Calculated properties

At the rev-vdW-DF2 level, MoF$_{2}$* → MoF* + F* on Mo(110) with 3.6 × 10¹⁴ F atoms/cm² present beforehand (in-plane cell area 1.12 nm²) (remark: this method missed its lab check on clean surfaces' barriers) shows an E$_{TS}$ − E$_{IS}$, with the adsorbed reactant as initial state of 0.99 eV, an activation barrier for the back reaction starting from separately adsorbed products of 0.75 eV and a difference in gas-referenced transition-state energy between the covered and clean surfaces (covered − clean) of 0.01 eV. According to optB88-vdW on rev-vdW-DF2 geometries, an ordered monolayer of the alcohol C8H18O (R-OH → RO* + H*, R = octyl, H* on a surface anion) on bare (101) surface of anatase TiO$_{2}$ (Γ = 2.58 molecules nm⁻², 1/cell) (remark: this kind of calculation missed its lab check; such changes were mostly too negative; protons moved, so the layer isn't quite the equation's product) has a Φ$_{coated}$ − Φ$_{uncoated}$ (step in E$_{vac}$ at zero band bending) of -1.35 eV. According to r2SCAN+rVV10//rev-vdW-DF2, hydrogen abstraction from H$_{2}$O* by acac*, yielding OH* and Hacac*, on Ru(0001) (Hacac: acetylacetone (enol), acac: acetylacetonate) (remark: not checked against measurements) has a ΔE$_{rxn}$ (species adsorbed separately) of 0.05 eV. According to r2SCAN, a Ga atom (bonded to 4 O; 2.95 Å from the defect) at interstitial H (charge +1; as a hydroxyl; nearest metals In at 2.7 Å, In at 2.7 Å, Ga at 2.9 Å, In at 3.6 Å and Ga at 4.0 Å) in reduced-density amorphous InGaZnO$_{4}$ (ρ = 5.53 g cm⁻³) (remark: not checked against measurements; a learned potential made the glass; without the cell's charged background, about 0.2 eV higher per unit of positive charge; with the core hole its sign may differ) has an initial-state contribution to the Ga 1s binding energy shift from the average over Ga atoms in the defect-free film of -0.16 eV and a Ga 1s binding energy shift in the initial-state approximation, relative to the same atom without the defect of -0.08 eV.